Simulation summary

Task: estimate the PET-MAD-S 1.6 (machine-learned potential) result for Zn4Te3Se (space group P-43m, cubic).
Answer: G_H 24.66 GPa, VRH-averaged elastic modulus E 63.44 GPa, max. Γ phonon freq. (computed cell) 189.1 cm-1 and enthalpy of mixing ΔH_mix from the F-43m end members ZnTe and ZnSe 15.28 meV per atom

Q: What does SevenNet-0 (machine-learned potential) give for lanthanum orthoantimonate (space group Cmc21, orthorhombic)?
A: The G_H is 60.50 GPa, the VRH-averaged elastic modulus E is 156.2 GPa, the max. Γ phonon freq. (computed cell) is 731.9 cm-1, the Hill-averaged Poisson ratio is 0.291, the polycrystalline P-wave velocity is 5.670 km/s and the v_t (polycrystal) is 3.077 km/s.

Task: estimate the PET-OMat-S (machine-learned potential) result for In3AlNi2Co2 (space group I4mm, tetragonal).
Answer: G_H 35.61 GPa, VRH-averaged elastic modulus E 97.71 GPa, max. Γ phonon freq. (computed cell) 255.8 cm-1, enthalpy of mixing ΔH_mix from the P4/mmm end members CoNiIn2 and CoNiAl2 46.82 meV per atom, Hill-averaged Poisson ratio 0.372 and polycrystalline P-wave velocity 4.501 km/s

Q: What does PET-MAD-S 1.6 (machine-learned potential) give for Al2InF9 (space group P-3m1)?
A: The G_H is 57.58 GPa, the VRH-averaged elastic modulus E is 148.6 GPa, the max. Γ phonon freq. (computed cell) is 754.9 cm-1, the Hill-averaged Poisson ratio is 0.290, the polycrystalline P-wave velocity is 7.477 km/s and the v_t (polycrystal) is 4.066 km/s.

Q: What does PET-OMat-S (machine-learned potential) give for thortveitite-type cadmium pyrovanadate?
A: The G_H is 24.53 GPa, the VRH-averaged elastic modulus E is 66.83 GPa, the Hill-averaged Poisson ratio is 0.362, the polycrystalline P-wave velocity is 5.051 km/s, the v_t (polycrystal) is 2.348 km/s and the θ_D^el is 320.1 K.

Q: What does GFN1-xTB (tight binding) give for VTi4HfN6 (space group P3m1, trigonal)?
A: The G_H is 106.9 GPa, the VRH-averaged elastic modulus E is 276.8 GPa, the elastic stiffness constant C11 is 392.6 GPa, the elastic stiffness constant C12 is 190.4 GPa, the elastic stiffness constant C13 is 130.5 GPa and the elastic stiffness constant C33 is 345.8 GPa.

Task: estimate the GFN1-xTB (tight binding) result for GaInN2 (space group P3m1, trigonal).
Answer: G_H 37.61 GPa, VRH-averaged elastic modulus E 98.51 GPa, elastic stiffness constant C11 136.9 GPa, elastic stiffness constant C12 59.81 GPa, elastic stiffness constant C13 54.66 GPa and elastic stiffness constant C33 165.6 GPa

Q: What does PET-OMAD-S (machine-learned potential) give for PdPtS2 (space group Pmm2)?
A: The G_H is 21.61 GPa, the VRH-averaged elastic modulus E is 61.03 GPa, the Hill-averaged Poisson ratio is 0.412, the polycrystalline P-wave velocity is 4.180 km/s, the v_t (polycrystal) is 1.616 km/s and the θ_D^el is 206.8 K.